Crystal & Symmetry & Case & Functional & Remark & Result \\
\hline
α-Al2O3 & R-3c & Ca on Al's site next to interstitial H, charge -1, spin 1/2, about C1 symmetry, nucleus: O with 4 Al at 1.86 to 1.98 Å and 1 H at 2.06 Å, 2.06 Å from the atom with the most spin, the higher in isotropic coupling's size of 2 such & r²SCAN on HSE06 geometries & this charge is never the stable one & ¹⁷O nuclear quadrupole coupling e²Qq/h 2.18 MHz; spin density integrated over the atom's Voronoi cell 0.048 electrons \\
fully OH-capped 4H-SiC(0001) surface, one OH per topmost Si & - & ordered monolayer of the silanetriol C2H8O3Si (O-H* + R-Si(OH)3 → O-Si(OH)2R* + H2O, R = ethyl), 3.49 molecules per nm², 2 per cell & BEEF-vdW on rev-vdW-DF2 geometries & not checked against measurements; on the hexagonally stacked one of this polytype's two terraces; the silanes aren't cross-linked & per-molecule reaction energy ΔE_r (from the uncoated surface and gaseous reactant, ΔE_r < 0 favorable) -0.23 eV \\
SiO2(101) (α-cristobalite, single SiOH: 4.9 nm⁻²) & - & I atom (in HIOSb; bonded to Sb; accepting an H bond from O) of the adsorbed product of the step O-SbI2* + H2O → O-SbI(OH)* + HI (earlier: SbI3 binds at O-H and loses I as HI), coverage 0.61 per nm² & HSE06 ΔSCF on r²SCAN+rVV10 geometries & not checked against measurements; the product may have lower forms; less sure, as electrons probably drifted into a level that the hole pulls down & I 3d5/2 core-electron binding energy shift (ΔCEBE) relative to I bound to Sb in an isolated SbI3 molecule -0.02 eV \\
IrSi (iridium monosilicide) & #62 & neutral vacancy on the Si sublattice (V(Si)) & r²SCAN & not checked against measurements & E_form vs. elemental bulk Si 3.52 eV \\
ZB indium(III) phosphide & - & vacancy-assisted diffusion of substitutional N on P sites, path: the lowest for long-range travel, charge -1 & r²SCAN & a rival form or path lies close; this method missed its lab check & volume of migration, defined as +∂E_m/∂p 9.1 Å3; dE_m/dε for in-plane biaxial strain, (001) plane (ε > 0 in tension, min. over orientations) -164 meV/%; maximum ∂E_m/∂ε_biax over orientations, (001) plane, tensile strain positive 46 meV/%; smallest signed change in migration barrier per unit tensile strain over all orientations, uniaxial stress along [110] -108 meV/%; maximum strain derivative of the migration barrier over orientations, uniaxial stress along [110] (tensile strain positive) 73 meV/% \\
ordered Ga0.5Al0.5Sb & #115 & Nb substitutional on Ga (Nb(Ga)), an ordered alloy, with the pure elements as reservoirs & HSE06 & a hybrid suits this metal reservoir poorly; not checked against measurements & defect formation enthalpy with the Fermi energy at midgap 2.12 eV; most stable charge state with the Fermi level at midgap 0.00 e; formation energy E_f of the defect with charge 0 for a Fermi level at the top of the valence band 2.12 eV \\
vacuum-separated ZrO2 (111) slab containing 5 cation planes and constructed from the cubic structure (space group Fm-3m) & - & with 2 × (O replaced by NH) on each face per 45 Å² cell & r²SCAN+rVV10 & not checked against measurements; the film left that phase as it relaxed, and what it became depends on the search & excess normal force per unit width per face along the 7.18 Å cell edge (positive in tension) 3.25 N/m; half the slab's total excess 2D stress perpendicular to the 7.18 Å lattice vector (tensile positive) 4.07 N/m; excess shear stress per face along the 7.18 Å cell edge (absolute value) 0.72 N/m \\
Nb ad-cluster of 6 atoms on Al(111) & - & unreacted with the surface & r²SCAN+rVV10 & this method missed its lab check; a larger cell may hold a lower, longer shape; rests on an intact structure that is metastable against reacting with the surface & relative energy of the upright or heaped isomer with respect to the flat-lying isomer 0.26 eV \\
bare Si(111), with adatoms and rest atoms (2×2) & - & C atom (in C5H7O2; bonded to O and 2 C; one of 2 alike) of reacted acetylacetone (enol) (split into C5H7O2 (on Si) and H (on Si)), coverage 0.65 per nm² & r²SCAN on r²SCAN+rVV10 geometries & the real surface's full reconstruction is left out; other products may be lower; less sure, as electrons probably drifted into a level that the hole pulls down & net Bader charge of the core-ionized carbon atom, core-hole charge included -0.50 e; Bader electron gain ΔN of the adsorbate in response to core ionization (overestimates the transferred charge) 0.85 \\
cubic diamond (carbon) & - & substitutional Au (Au(C)), charge +1, spin 1, about C3v symmetry, nucleus: C with 3 C at 1.49 to 1.51 Å and 1 Au at 1.90 Å, 1.9 Å from the atom with the most spin, mean of 3 alike & DD-PBE0 on HSE06 geometries & - & ¹³C Fermi contact term a 20.4 MHz; ¹³C anisotropic hyperfine parameter b (A∥ = a + 2b) 20.8 MHz; spin density integrated over the atom's Voronoi cell 0.341 electrons \\
N2 on the rutile SnO2 (110) surface, bare & - & coverage 0.78 per nm², intact & r²SCAN+rVV10 & - & surface deformation energy 0.02 eV; adsorbate deformation energy 0.00 eV; E_int between the deformed adsorbate and surface -0.44 eV; non-local dispersion part of the adsorption energy -0.13 eV; change in zero-point vibrational energy on adsorption 0.04 eV; highest harmonic ν̃ of the adsorbate 2440 1/cm \\
bare Co(0001) & - & Cl atom (bonded to Mo, and to 3 Co of the surface) of intact adsorbed MoOCl4, coverage 1.19 per nm² & r²SCAN ΔSCF on r²SCAN+rVV10 geometries & its lab check passed, but had no case like this; at best metastable, as a reacted form is lower & Cl 2p3/2 binding energy (referenced to the Fermi level, calibrated to one measured line) 198.82 eV \\
Ru(0001), with a quarter layer of O in hcp hollows (2×2) & - & band of the symmetric Ru-O stretch of O bonded to In and three Ru (mixed with the O-In stretch of In bonded to two C and O; one mode per cell) at the reacting site after the step InMe3 → InMe2* + Me*, 1.0 nm² cell & r²SCAN+rVV10 & the product may have lower forms & mean bond distance of the stretching bonds 2.076 Å; k_∥ (Cartesian, interatomic, along the bond) 6.8 eV/Å²; participation of the named motion in the band 51 % \\
adsorbate-free β-Si3N4(0001) & - & surface Si atom (bonded to 3 N, and to Mo of the adsorbate; 0.1 Å below the adsorbate-free surface's top heavy atom) beside reacted Mo(CO)6 (split into C5MoO5 (on N and Si) and CO (on N and Si)), coverage 0.67 per nm² & HSE06 ΔSCF on r²SCAN+rVV10 geometries & its lab check passed, but had no case like this; the surface is metastable, as it has a lower form; other products may be lower & Si 2p3/2 binding energy (referenced to the vacuum level of the adsorbate-free surface, calibrated to one measured line) 106.32 eV; XPS chemical shift of Si 2p3/2 from the substrate component -0.49 eV \\
monoclinic gallium(III) oxide & - & N-Zn pair (N(O)–Zn(Ga)), charge +3, spin 1/2, on the Ga site with 4 O at a mean 1.84 Å and the O site with 3 Ga at a mean 1.91 Å, about Cs symmetry, nucleus: Ga with 4 O at 1.78 to 1.97 Å, 2.64 Å from the atom with the most spin, mean of 2 alike & DD-PBE0 on HSE06 geometries & - & C_Q(⁶⁹Ga) 46.1 MHz; spin density integrated over the atom's Voronoi cell 0.011 electrons \\
HfOF2 (amorphous) & - & ligand transfer F* + SiCl2(CH3)2 → Cl* + SiFCl(CH3)2, which hands Cl to a top Hf atom (originally bonded to 6 F), 1.39 nm² cell & transition-state theory on r²SCAN+rVV10 & this method missed its lab check on barriers; one site of one small amorphous model; the barrier may be largely the molecule's release from another site & log10 of the reaction rate per free site (s⁻¹) from the gas at 1 Torr and 150 °C -2.4; log10 of the reaction rate per free site (s⁻¹) from the gas at 1 Torr and 250 °C -1.9; log10 of the reaction rate per free site (s⁻¹) from the gas at 1 Torr and 350 °C -1.6; log10 k_ads→TS (s⁻¹) at 150 °C, adsorbed state as reactant 0.2; log10 k_ads→TS (s⁻¹) at 250 °C, adsorbed state as reactant 2.4; log10 k_ads→TS (s⁻¹) at 350 °C, adsorbed state as reactant 4.0 \\
freestanding rutile-type GeO2 (P42/mnm) nanosheet with (110) faces and a thickness of 6 cation layers & - & 2×1 cell, bare & r²SCAN+rVV10 & not checked against measurements & avg. bond length (cation layer no. 1 from the surface, top/bottom avg.) 1.871 Å; avg. bond length (cation layer no. 2 from the surface, top/bottom avg.) 1.886 Å; avg. bond length (cation layer no. 3 from the surface, top/bottom avg.) 1.887 Å \\
amorphous SiO2 on amorphous InGaZnO4 (model 2) & - & In atom (bonded to 1 N at 2.10 Å and 4 O at 2.14 to 2.18 Å; bonded to the added N; 0.1 Å into the amorphous InGaZnO4 from the interface) at an O vacancy with added N (charge 0; spin moment 1 μB; 1.8 Å into the amorphous SiO2 from the interface) in a stack & r²SCAN ΔSCF on HSE06 geometries & atoms' shifts narrowly missed their lab check; one small model of the interface; the mean of any spin-split line & In 3d chemical shift relative to the same atom in the absence of the defect -0.20 eV \\
P42/nmc tetragonal HfO2 containing 9.38% aluminum and 9.38% vanadium on the metal sites & - & stress-free, one quasi-random Hf26Al3V3O64 cell & r²SCAN+rVV10 & the tetragonal cell is distorted, and is tetragonal only on average & cell volume normalized per cation site 32.88 Å3 \\
NiSi2 (nickel disilicide) & #225 & Au substitutional on Si (Au(Si)) & r²SCAN & not checked against measurements & solution energy of Au relative to bulk Au and bulk Si -0.05 eV \\
vapor-phase ligand metathesis of Al(CH3)2Cl with SiH2I2 giving Al(CH3)2I and SiH2ClI & - & - & PBE0-D3(BJ)//ωB97X-D3(BJ) & not checked against measurements & ΔH_rxn at 298 K 0.1 kJ/mol \\
the reaction Ni(iPr-amd)* → Ni(CH3CH(CH3)NC(CH3)NC(CH3)CH3)* + H* on Al-terminated Ni2Al3(10-11) & - & iPr-amd: N,N'-diisopropylacetamidinate & harmonic transition-state theory on RPBE//rev-vdW-DF2 & the barrier may be too low, as DFT didn't follow the whole path & base-10 logarithm of the forward reaction rate constant in s⁻¹ at 200 °C -4.4; base-10 logarithm of the forward reaction rate constant in s⁻¹ at 300 °C -1.5; base-10 logarithm of the forward reaction rate constant in s⁻¹ at 400 °C 0.6; log10 of the reverse rate coefficient in s⁻¹ per surface site at 300 °C, for unit coverages of the reacting species -5.5 \\
zinc-blende GaAs & F-43m & Si on Ga's site next to a vacancy of As, charge +1, spin 1/2, about Cs symmetry, nucleus: As with 4 Ga at 2.44 to 2.50 Å, 6.13 Å from the atom with the most spin, mean of 2 alike & PBEsol on HSE06 geometries & this charge is never the stable one & C_Q(⁷⁵As) 28.9 MHz; spin density integrated over the atom's Voronoi cell 0.031 electrons \\
pristine Ti(0001) & - & ordered monolayer of the carboxylic acid C13H26O2 (R-COOH → RCOO* + ½ H2, R = dodecyl), 4.49 molecules per nm², 1 per cell & BEEF-vdW on rev-vdW-DF2 geometries & not checked against measurements; r2SCAN+rVV10's magnetism here may be an artefact & φ (uncoated substrate) 4.54 eV \\